Simulation summary

formula & symmetry & case & functional & volume [Å^3/atom] \\
\hline
Cd2SnSiN4 & #82 & - & mBEEF & 13.7 \\
Mg3Y & #221 & - & r2SCAN+rVV10 & 25.2 \\
WMoPt4 & #123 & +1.6% [001] uniaxial strain & r²SCAN & 15.4 \\
TiV3CN3 & #221 & - & rMS-RPBEl & 9.0 \\